DFT results

HISS gives near-interface In_Hf in an a-HfO<sub>2</sub>/a-In<sub>2</sub>O<sub>3</sub> stack (2.2 Å into the amorphous HfO2 from interface 1, at a site bonded to 6 O) (remark: one site in one model; a metastable level in HSE06; involves a charge at which the stack's own anions bond to each other; the same calculation in HSE06 missed its lab check) an ε(+1/0) − E<sub>VBM</sub>, a-In<sub>2</sub>O<sub>3</sub> of 2.54 eV.